DFT results

1. Hg₂SeBrCl [C2/m]: r2SCAN+rVV10 E_f -0.5 eV per atom
2. Hf2NiAsP [P63/mmc]: r2SCAN meta-GGA E_f -1.1 eV per atom
3. Sn₆AuSr₂ [Amm2]: r2SCAN meta-GGA E_f -0.4 eV per atom
4. FrK₂ScP₂O₈ [P-3m1]: r2SCAN meta-GGA E_f -2.8 eV per atom